Computed values

## Cl-terminated Si(001)-(2×1) stepped surface whose SB step edges are rebonded, reaction SiH4(g) + Cl* → SiH3* + HCl(g) (exchange with a surface group; the two bonds swap partners) at a surface Si atom that is rebonded to a step, 4.73 nm² supercell
transition-state theory on ωB97M-V//r²SCAN+rVV10 results
remark: not checked against measurements
log10 of the rate of crossing the barrier in s⁻¹ (from the gas at 1 Torr, per free site, 400 °C): -9.6
log10 of the rate of crossing the barrier in s⁻¹ (from the gas at 1 Torr, per free site, 600 °C): -6.5
log10 of the rate of crossing the barrier in s⁻¹ (from the gas at 1 Torr, per free site, 800 °C): -4.6
log10 of the rate of crossing the barrier in s⁻¹ (from the gas at 1 Torr, per free site, 1000 °C): -3.2
log10 of the rate constant of crossing the barrier in s⁻¹ (from the adsorbed state, 400 °C): -2.5
log10 of the rate constant of crossing the barrier in s⁻¹ (from the adsorbed state, 600 °C): 0.9